crystal & space group & case & method & remark & result \\
\hline
aqueous [GeCl3(OH)2]⁻ & - & trigonal bipyramidal, singlet & ωB97M-V/SMD//B3LYP-D4 with no outer waters & - & HOMO energy -10.125 eV; energy of the lowest unoccupied molecular orbital (which may be diffuse) 0.337 eV; solvation energy from a continuum solvent model -205.6 kJ mol⁻¹; dipole moment (origin at the center of mass) 1.99 D \\
W2OsB2 & Pnnm & r2SCAN structure, axes c < a < b & r²SCAN + SOC + Boltzmann transport with a constant mean free path & not checked against measurements & orbital MR (B ⊥ I, Bλ = 100 T nm, three-axis average) 4.1 %; orbital MR (B ⊥ I, Bλ = 1000 T nm, three-axis average) 95 %; orbital Δρ∥/ρ0 averaged over three axes at Bℓ = 100 T·nm 1.4 %; orbital Δρ∥/ρ0 averaged over three axes at Bℓ = 1000 T·nm 22 % \\
CH3OH on the Al/Co-terminated (110) surface of CoAl & - & - & optB88-vdW//rev-vdW-DF2 & the same calculation in rev-vdW-DF2 missed its lab check on binding energies & ΔG of adsorption at 200 °C and a pressure of 10 Pa, harmonic adsorbate model 0.49 eV; ΔG of adsorption at 300 °C and a pressure of 10 Pa, harmonic adsorbate model 0.72 eV; ΔG of adsorption at 400 °C and a pressure of 10 Pa, harmonic adsorbate model 0.94 eV \\
an isolated pair of neutral O atoms & - & lowest electronic state found, spin-unrestricted & scalar-relativistic LDA & unlike r2SCAN's & N↑ − N↓ at 0.35 Å separation 0.00; N↑ − N↓ at 0.4 Å separation 0.00; N↑ − N↓ at 0.45 Å separation 0.00; N↑ − N↓ at 0.5 Å separation 0.00 \\